Simulation summary

- S5Se2TeZn8 (Pm, monoclinic): PBE D_calc 4.568 g/cm³, nearest-neighbor distance averaged over all atoms 2.390 Å, lattice parameter a 6.861 Å, b 3.966 Å, unit-cell parameter c 13.15 Å, cell angle beta (conventional cell) 100.1 °
- HfTiGe2O8 (I-4m2): PBE D_calc 6.092 g/cm³, nearest-neighbor distance averaged over all atoms 1.813 Å, lattice parameter a 6.585 Å, unit-cell parameter c 6.282 Å, mean separation ⟨d⟩ between germanium and its 4 closest neighbors 1.762 Å
- HfTiS4 (P2/m): PBE+D3(BJ) D_calc 4.959 g/cm³, nearest-neighbor distance averaged over all atoms 2.449 Å, mean separation ⟨d⟩ between hafnium and its 6 closest neighbors 2.515 Å, mean separation ⟨d⟩ between titanium and its 6 closest neighbors 2.437 Å
- ordered Al0.25In0.75P (P-43m, cubic): PBE D_calc 4.133 g/cm³, nearest-neighbor distance averaged over all atoms 2.470 Å, lattice parameter a 5.838 Å, mean separation ⟨d⟩ between aluminum and its 4 closest neighbors 2.410 Å, mean separation ⟨d⟩ between indium and its 4 closest neighbors 2.570 Å
- AlAsGa4Sb4 (Cm, monoclinic): r2SCAN D_calc 5.201 g/cm³, nearest-neighbor distance averaged over all atoms 2.583 Å, lattice parameter a 14.18 Å, b 4.286 Å, unit-cell parameter c 10.48 Å, cell angle beta (conventional cell) 119.5 °
- BaSrTi2O6 (BST 50/50) (Imm2, orthorhombic): PBEsol D_calc 5.617 g/cm³, nearest-neighbor distance averaged over all atoms 2.073 Å, lattice parameter a 5.590 Å, b 7.869 Å, unit-cell parameter c 5.600 Å, mean separation ⟨d⟩ between titanium and its 6 closest neighbors 1.977 Å
- Ge3Sb2SeS2Te3 (Cm): r2SCAN D_calc 5.200 g/cm³, nearest-neighbor distance averaged over all atoms 2.592 Å, lattice parameter a 12.98 Å, b 5.931 Å, unit-cell parameter c 8.856 Å, cell angle beta (conventional cell) 112.4 °
- ordered Zr0.5Ti0.5O2 (I4_1md, tetragonal): PBEsol D_calc 4.875 g/cm³, nearest-neighbor distance averaged over all atoms 1.965 Å, lattice parameter a 6.684 Å, unit-cell parameter c 6.193 Å, mean separation ⟨d⟩ between zirconium and its 6 closest neighbors 2.084 Å [experiment: Zr0.5Ti0.5O2 (orthorhombic, Pbcn): density = 5.15 g/cm³ (theoretical density from unit cell)]
- Al2InP3 (P3m1, trigonal): PBEsol D_calc 3.289 g/cm³, nearest-neighbor distance averaged over all atoms 2.396 Å, lattice parameter a 3.954 Å, unit-cell parameter c 19.52 Å, mean separation ⟨d⟩ between phosphorus and its 4 closest neighbors 2.429 Å
- Mg3N8Si2Sn2Zn (C2, monoclinic): PBE D_calc 4.561 g/cm³, nearest-neighbor distance averaged over all atoms 1.891 Å, lattice parameter a 6.676 Å, b 8.888 Å, unit-cell parameter c 6.676 Å, cell angle beta (conventional cell) 90.00 °
- NbO3Sb2 (P4/mmm, tetragonal): PBEsol D_calc 7.053 g/cm³, nearest-neighbor distance averaged over all atoms 2.173 Å, mean separation ⟨d⟩ between niobium and its 4 closest neighbors 2.173 Å, mean separation ⟨d⟩ between antimony and its 4 closest neighbors 2.284 Å
- As2Ga4InP3 (P1, triclinic): PBEsol D_calc 4.792 g/cm³, nearest-neighbor distance averaged over all atoms 2.394 Å, lattice parameter a 5.615 Å, b 6.860 Å, unit-cell parameter c 6.868 Å, mean separation ⟨d⟩ between arsenic and its 4 closest neighbors 2.469 Å